Computed values

Task: estimate the r²SCAN+D3(BJ) result for Li₃PSe₄ (lithium tetraselenophosphate) in Pmn2₁ (external pressure of 3 GPa).
Answer: mean electronic dielectric constant ε_∞ 4.842 and polarization-averaged long-wavelength refractive index 2.200

Task: estimate the GGA-PBEsol result for Mg3ZnO4 in P-43m.
Answer: ρ_calc 3.533 g cm⁻³, average nearest-neighbor distance ⟨d_NN⟩ 1.974 Å, unit cell dimension a 4.564 Å, mean interatomic distance between zinc and its 4 nearest neighbouring atoms 1.990 Å and mean interatomic distance between magnesium and its 4 nearest neighbouring atoms 1.972 Å

Task: estimate the r²SCAN result for MnRuRhGe in F4̄3m (remark: without LO-TO splitting).
Answer: highest optical phonon frequency at Γ 254 cm-1

Q: What does HISS give for Sn₂Pb₃Si₃ in Amm2?
A: The D(E) averaged from about 0.4 eV below to about 0.4 eV above E_F is 0.072 states/eV per atom.

Task: estimate the MACE-MPA-0 (machine-learned potential) result for RuNiP in P6̄2m.
Answer: volume per atom 11.8 A^3/atom

Q: What does GGA-PBEsol give for NiInCu₂ in I4̄m2 (constrained to the NiAgCu₂ lattice)?
A: The lowest q = 0 optical phonon frequency ν_opt (minus sign if imaginary) is 138.9 cm-1.

Task: estimate the HSE result for AlBNP in Pmc2₁ (+3% biaxial strain parallel to (100), zero out-of-plane strain).
Answer: theoretical electronic band gap 1.66 eV

Q: What does rVV10 give for PtSSe in R3̄m (shear strain of +5.4% between the [11̄00] and [0001] directions)?
A: The lowest q = 0 optical phonon frequency ν_opt (minus sign if imaginary) is 27.11 cm-1.

Q: What does GGA-PBEsol give for ZrAu₅Sb in P4/mmm (constrained to the ZrPt₅Sb lattice)?
A: The bulk resistivity at room temperature is 19.5 uOhm cm.

Q: What does DFT-LDA give for PbZn₂HgSe₂Te₂ in Cm?
A: The volume per atom is 27.9 A^3/atom.

Q: What does TASK give for AlIn₃N₂PAs in P1 (ε_[001] = -3%, uniaxial)?
A: The theoretical electronic band gap is 1.15 eV.

Q: What does HSE give for VNiSi in P63/mmc?
A: The theoretical electronic band gap is 0.00 eV.

Task: estimate the PET-OMat-S (machine-learned potential) result for MgCu₄Al in F4̄3m.
Answer: volume per atom 13.7 A^3/atom

Task: estimate the DFT-LDA result for Cu2In in I4/mmm (remark: doubtful: it includes the strain energy of another functional's geometry).
Answer: total energy with respect to the Fd3̄m structure 64.98 meV/atom

Task: estimate the GGA-PBEsol result for CoSi in Pnma (+2.4% biaxial strain in the (001) plane, other dimensions held).
Answer: lowest q = 0 optical phonon frequency ν_opt (minus sign if imaginary) 142.8 cm-1

Task: estimate the DFT-LDA result for SiTe₂ (silicon ditelluride) in Ibam (+0.75% (001) biaxial strain) (remark: without LO-TO splitting).
Answer: highest optical phonon frequency at Γ 399 cm-1

Task: estimate the rVV10 result for ZrSn2S2Se4 in P3m1.
Answer: lowest q = 0 optical phonon frequency ν_opt (minus sign if imaginary) 19.78 cm-1

Task: estimate the r²SCAN+SOC result for CuSiP₂ in I4̄2d.
Answer: D(E) averaged from about 0.2 eV below to about 0.2 eV above E_F 0.542 states/eV per atom

Task: estimate the GGA-PBEsol result for LiCdInSe₃ in Cm (+2.4% biaxial strain parallel to (001), zero out-of-plane strain).
Answer: lowest q = 0 optical phonon frequency ν_opt (minus sign if imaginary) 48.06 cm-1

Q: What does Stillinger-Weber (force field) give for CdZn₃Te₄ in P4̄m2 (+1.6% (001) biaxial strain)?
A: The energy relative to the unstrained structure is 3.522 meV/atom and the avg. in-plane stress (+ = tension) is 1.181 GPa.

Q: What does r²SCAN+rVV10 give for TiPt₅ in Cmmm?
A: The enthalpy of formation is -0.67 eV/atom.

Q: What does HSE give for ScGaN₂ in R3̄m (ε = +2% along [0001], all other strain components zero)?
A: The theoretical minimum direct band gap is 3.981 eV.

Q: What does HSE give for In₃GaS₄Te₂ in Cm (remark: doubtful: it includes the strain energy of another functional's geometry)?
A: The Ga₂S₂Te–In₂S₂Te mixing energy (I41md endmembers as reference) is -0.263 meV/atom.

Q: What does RPA@r²SCAN give for Rh₃Ni in P6̄m2 (remark: not the ground state; doubtful)?
A: The enthalpy of formation is 0.06 eV/atom.

Task: estimate the r²SCAN+rVV10 result for Ti₂Ag₂Cu₂InAl in P4̄m2.
Answer: D(E) averaged from about 0.2 eV below to about 0.2 eV above E_F 0.478 states/eV per atom

Q: What does r²SCAN give for BaSrMgMoO₆ in F4̄3m (external pressure of 20 GPa)?
A: The unit cell dimension a is 7.712 Å, the ρ_calc is 6.390 g cm⁻³, the average nearest-neighbor distance ⟨d_NN⟩ is 2.061 Å, the d_min(Mo–first shell) is 1.883 Å, the longest center-to-vertex distance in the Mo coordination polyhedron is 1.883 Å and the change in cell volume is -10.50 %.

Task: estimate the vdW-DF-cx result for MgZnGeS₄ in I4̄.
Answer: hole effective mass (harmonic mean over directions) 0.527 m0

Q: What does r²SCAN give for HfNbSi in Ima2?
A: The D(E) averaged from about 0.2 eV below to about 0.2 eV above E_F is 0.548 states/eV per atom.

Q: What does rVV10 give for Sn₂PtTe₆ in P3̄m1?
A: The theoretical electronic band gap is 0.00 eV.

Q: What does r²SCAN give for BaCaGa in I4mm?
A: The volume per atom is 36.1 A^3/atom.

Task: estimate the evGW@r²SCAN result for Ba₃Mg₂Cu₂P₄ in P3̄m1.
Answer: theoretical minimum direct band gap 1.290 eV

Task: estimate the PET-OMat-S (machine-learned potential) result for W₂MnRu in Fm3̄m (remark: doubtful: the cell is unstable against strain in DFT).
Answer: elastic stiffness c11 194.9 GPa, elastic stiffness c12 274.2 GPa and elastic stiffness c44 74.64 GPa